Calculated properties

Calculations on Mo at the Σ11 (113)[1-10] symmetric tilt grain boundary in fcc Cu (substitutional at Cu site, 4.72 solute atoms/nm²) with r²SCAN + Landauer transport (remark: this method missed its lab check on pure metals' clean boundaries; what a magnetic solute adds depends strongly on the functional; the functionals differ on the solute's moment; may not be converged) yield a specific resistance added to the clean boundary's of 1.01 fΩ m², a specific resistance of 1.08 fΩ m², a mean electron reflection probability of 55.1 % and a Landauer conductance per area of 0.5102 ×10¹⁵ S/m². Calculations on Mg in the core of the Σ5 (001) CSL twist boundary in bcc Mo (substitutional at Mo site, 1.01 solute atoms/nm²) with LAK + Landauer transport (remark: the same calculation in r2SCAN missed its lab check on pure metals' clean boundaries; may not be converged) yield a specific resistance added to the clean boundary's of -0.030 fΩ m², a specific resistance of 1.15 fΩ m², a mean electron reflection probability of 58.0 % and a Landauer conductance per area of 0.5023 ×10¹⁵ S/m². Calculations on Ni-site Mo in the Σ5 (310)/[001] symmetric tilt GB of NiAl with the CsCl structure (solute concentration per unit boundary area: 1.29 nm⁻²) with PBEsol + Landauer transport (remark: the same calculation in r2SCAN missed its lab check on pure metals' clean boundaries; may not be converged) yield a specific resistance added to the clean boundary's of 0.27 fΩ m², a specific resistance of 0.826 fΩ m², a mean electron reflection probability of 45.4 % and a Landauer conductance per area of 0.5494 ×10¹⁵ S/m². With r²SCAN + Landauer transport, we obtain for C guest atoms at the symmetric (11-23)[1-100] tilt boundary of hcp Ru (interstitial, 3.63 solute atoms/nm²) (remark: this method missed its lab check on pure metals' clean boundaries; may not be converged) a specific resistance added to the clean boundary's of -0.040 fΩ m², a specific resistance of 0.609 fΩ m², a mean electron reflection probability of 51.5 % and a Landauer conductance per area of 0.8448 ×10¹⁵ S/m².